DFT results

Within PBEsol, wurtzite-type GaN with zinc substituted on 12.5% and silicon on 12.5% of the cation sites (zero pressure, single Ga36Zn6Si6N48 SQS realization, uniform (no nucleation or domain walls) switching through the layered hexagonal structure) (remark: not checked against measurements) is found to have an activation barrier for ferroelectric switching of 433.0 meV per formula unit, an energy difference between the reversed and initial states at fixed dopant positions of 1.0 meV per formula unit and a ferroelectric polarization Ps along c, half of the total reversal 2P_s of 136.1 μC cm⁻². wurtzite Al0.67Sc0.33N with La on 16.7% of the cation sites ((0001) film at -2% biaxial strain, one quasi-random Al24Sc16La8N48 cell, uniform polarization reversal through the layered hexagonal structure) was studied in r²SCAN+rVV10 (remark: not checked against measurements), where its activation barrier for ferroelectric switching equals 337.4 meV per formula unit, its energy difference between the reversed and initial states at fixed dopant positions equals 0.7 meV per formula unit and its ferroelectric polarization Ps along c, half of the total reversal 2P_s equals 106.9 μC cm⁻². Within PBEsol, lanthanum-substituted HfO2 in the ferroelectric o-phase (Pca21) with a cation doping level of 6.25%, a compensating vacancy concentration of 1.56% of O sites and sequential dopant filling of adjacent (001) cation layers (uniform P → −P switching, polar ↔ spacer layer conversion, unstressed Hf30La2O63 cell) (remark: not checked against measurements) is found to have an activation barrier for ferroelectric switching of 81.4 meV per formula unit, an energy difference between the reversed and initial states at fixed dopant positions of 13.4 meV per formula unit and a ferroelectric polarization Ps along c, half of the total reversal 2P_s of 49.4 μC cm⁻². HfO2 in the polar orthorhombic Pca2_1 structure with Al replacing 3.12% and Sc replacing 3.12% of the cations, charge-balanced by vacancies on 1.56% of the O sites (zero stress, single Hf30AlScO63 SQS, lowest-energy unconstrained switching path found, 32 f.u. reversed) was studied in r²SCAN+rVV10 (remark: not checked against measurements), where its activation barrier for ferroelectric switching equals 56.9 meV per formula unit. polar orthorhombic (Pca21) Hf0.5Zr0.5O2 with Ca on 3.12% of the cation sites and compensating vacancies on 1.56% of the O sites ((001)-oriented film at +1% epitaxial strain, biaxial, one Zr16Hf15CaO63 special quasirandom structure, uniform switching in which polar layers become spacers and vice versa) was studied in PBEsol (remark: not checked against measurements), where its activation barrier for ferroelectric switching equals 26.4 meV per formula unit, its energy difference between the reversed and initial states at fixed dopant positions equals 13.9 meV per formula unit and its ferroelectric polarization Ps along c, half of the total reversal 2P_s equals 46.9 μC cm⁻². Within HSE06 on r²SCAN+rVV10 geometries, wurtzite-type AlN with calcium substituted on 8.33% and silicon on 8.33% of the cation sites ((0001) film, -3% biaxial strain, one Al40Ca4Si4N48 SQS, lowest-barrier unconstrained switching path found, 48 f.u.) (remark: not checked against measurements) is found to have an activation barrier for ferroelectric switching of 84.4 meV per formula unit. Within LDA, w-AlN:B with B at 16.7% of cation sites (zero pressure, single Al40B8N48 SQS realization, uniform (no nucleation or domain walls) switching through the layered hexagonal structure) (remark: not checked against measurements) is found to have an activation barrier for ferroelectric switching of 291.5 meV per formula unit and an energy difference between the reversed and initial states at fixed dopant positions of 1.2 meV per formula unit. polar orthorhombic (Pca21) ZrO2 with Ti on 25% of the cation sites (stress-free, one quasi-random Zr24Ti8O64 cell, uniform polarization reversal with oxygen crossing the cation planes, through Pbcm) was studied in PBEsol (remark: not checked against measurements), where its activation barrier for ferroelectric switching equals 91.7 meV per formula unit, its energy difference between the reversed and initial states at fixed dopant positions equals -2.2 meV per formula unit and its ferroelectric polarization Ps along c, half of the total reversal 2P_s equals 71.4 μC cm⁻². Within r2SCAN, polar orthorhombic (Pca21) ZrO2 with Mg on 3.12% of the cation sites and compensating vacancies on 1.56% of the O sites ((001) film at -1% biaxial strain, one quasi-random Zr31MgO63 cell, lowest unconstrained path found for polarization reversal in 32 formula units) (remark: not checked against measurements; the path passes a structure below both polar states) is found to have an activation barrier for ferroelectric switching of 29.9 meV per formula unit. Within LDA, w-AlN:La with La at 16.7% of cation sites ((0001) epitaxial film, biaxial strain of 0%, alloy modelled by one Al40La8N48 SQS, spatially uniform P reversal passing through hexagonal BN-like layers) (remark: not checked against measurements) is found to have an activation barrier for ferroelectric switching of 424.4 meV per formula unit, an energy difference between the reversed and initial states at fixed dopant positions of 10.9 meV per formula unit and a ferroelectric polarization Ps along c, half of the total reversal 2P_s of 123.1 μC cm⁻². wurtzite GaN with Mg on 2.08% of the cation sites and O on 2.08% of the anion sites (zero pressure, single Ga47MgN47O SQS realization, uniform (no nucleation or domain walls) switching through the layered hexagonal structure) was studied in r2SCAN (remark: not checked against measurements), where its activation barrier for ferroelectric switching equals 473.6 meV per formula unit and its energy difference between the reversed and initial states at fixed dopant positions equals 0.0 meV per formula unit. polar orthorhombic (Pca21) HfO2 with Er on 12.5% of the cation sites and compensating vacancies on 3.12% of the O sites (stress-free, one quasi-random Hf28Er4O62 cell, uniform polarization reversal with oxygen crossing the cation planes, through Pbcm) was studied in LDA (remark: not checked against measurements), where its activation barrier for ferroelectric switching equals 177.7 meV per formula unit, its energy difference between the reversed and initial states at fixed dopant positions equals 19.2 meV per formula unit and its ferroelectric polarization Ps along c, half of the total reversal 2P_s equals 70.7 μC cm⁻². Within LDA, polar orthorhombic (Pca21) HfO2 with Mg on 3.12% of the cation sites and compensating vacancies on 1.56% of the O sites ((111) film, -1% biaxial strain, Hf31MgO63 SQS cell, homogeneous polarization switching via the tetragonal phase) (remark: not checked against measurements) is found to have an activation barrier for ferroelectric switching of 62.4 meV per formula unit, an energy difference between the reversed and initial states at fixed dopant positions of 10.5 meV per formula unit and a ferroelectric polarization Ps along c, half of the total reversal 2P_s of 54.2 μC cm⁻². Within LDA, ZrO2 in the polar orthorhombic Pca2_1 structure with La replacing 3.12% and Al replacing 3.12% of the cations, charge-balanced by vacancies on 1.56% of the O sites (unstressed, one Zr30LaAlO63 SQS, uniform polarization inversion, polar → tetragonal → reversed polar) (remark: not checked against measurements) is found to have an activation barrier for ferroelectric switching of 25.3 meV per formula unit, an energy difference between the reversed and initial states at fixed dopant positions of 18.6 meV per formula unit and a ferroelectric polarization Ps along c, half of the total reversal 2P_s of 50.0 μC cm⁻². Hf0.5Zr0.5O2, polar orthorhombic phase (Pca21) ((111) film, -1% biaxial strain, one Hf16Zr16O64 SQS, lowest-barrier unconstrained switching path found, 32 f.u.) was studied in LDA (remark: not checked against measurements), where its activation barrier for ferroelectric switching equals 39.4 meV per formula unit. w-GaN:Sc with Sc at 41.7% of cation sites ((0001) film, -2% biaxial strain, one Ga28Sc20N48 SQS, lowest-barrier unconstrained switching path found, 48 f.u.) was studied in r²SCAN+rVV10 (remark: not checked against measurements), where its activation barrier for ferroelectric switching equals 78.0 meV per formula unit. Within HSE06 on r²SCAN+rVV10 geometries, Al0.67Sc0.33N in the wurtzite structure with 2.08% of its cations and 2.08% of its nitrogen atoms removed to form compensating vacancies (zero stress, single Al31Sc16N47 SQS, lowest-energy unconstrained switching path found, 48 f.u. reversed) (remark: not checked against measurements) is found to have an activation barrier for ferroelectric switching of 42.1 meV per formula unit. wurtzite-type AlN with magnesium substituted on 16.7% and tantalum on 8.33% of the cation sites ((0001) film, +2% biaxial strain, one Al36Mg8Ta4N48 SQS, lowest-barrier unconstrained switching path found, 48 f.u.) was studied in r2SCAN (remark: not checked against measurements), where its activation barrier for ferroelectric switching equals 70.4 meV per formula unit. Within r2SCAN, HfO2 in the polar orthorhombic Pca2_1 structure with La replacing 6.25% and Ce replacing 3.12% of the cations, charge-balanced by vacancies on 1.56% of the O sites (cell relaxed to zero stress, single Hf29La2CeO63 SQS, all units switched together through Pbcm, oxygen penetrating the cation planes) (remark: not checked against measurements) is found to have an activation barrier for ferroelectric switching of 158.4 meV per formula unit, an energy difference between the reversed and initial states at fixed dopant positions of -1.3 meV per formula unit and a ferroelectric polarization Ps along c, half of the total reversal 2P_s of 69.9 μC cm⁻². Within HSE06 on r²SCAN+rVV10 geometries, polar orthorhombic (Pca21) Hf0.5Zr0.5O2 with La on 6.25% of the cation sites and compensating vacancies on 1.56% of the O sites ((001) film with εxx = εyy = -1% in the film plane, one Hf15Zr15La2O63 SQS supercell, homogeneous reversal via space group Pbcm, O atoms traversing the cation planes) (remark: not checked against measurements) is found to have an activation barrier for ferroelectric switching of 160.4 meV per formula unit. wurtzite-type GaN with calcium substituted on 4.17% and silicon on 4.17% of the cation sites (zero pressure, single Ga44Ca2Si2N48 SQS realization, uniform (no nucleation or domain walls) switching through the layered hexagonal structure) was studied in r²SCAN+rVV10 (remark: not checked against measurements), where its activation barrier for ferroelectric switching equals 471.7 meV per formula unit, its energy difference between the reversed and initial states at fixed dopant positions equals 1.8 meV per formula unit and its ferroelectric polarization Ps along c, half of the total reversal 2P_s equals 133.1 μC cm⁻². Within r²SCAN+rVV10, w-Al0.83Sc0.17N:La with La at 2.08% of cation sites (zero stress, single Al39Sc8LaN48 SQS, lowest-energy unconstrained switching path found, 48 f.u. reversed) (remark: not checked against measurements) is found to have an activation barrier for ferroelectric switching of 73.1 meV per formula unit. w-Al0.67Sc0.33N:La with La at 4.17% of cation sites (zero pressure, single Al30Sc16La2N48 SQS realization, uniform (no nucleation or domain walls) switching through the layered hexagonal structure) was studied in LDA (remark: not checked against measurements), where its activation barrier for ferroelectric switching equals 90.0 meV per formula unit, its energy difference between the reversed and initial states at fixed dopant positions equals 7.7 meV per formula unit and its ferroelectric polarization Ps along c, half of the total reversal 2P_s equals 106.0 μC cm⁻². wurtzite-type AlN with zinc substituted on 25% and silicon on 25% of the cation sites (zero stress, single Al24Zn12Si12N48 SQS, lowest-energy unconstrained switching path found, 48 f.u. reversed) was studied in r²SCAN+rVV10 (remark: not checked against measurements), where its activation barrier for ferroelectric switching equals 101.0 meV per formula unit.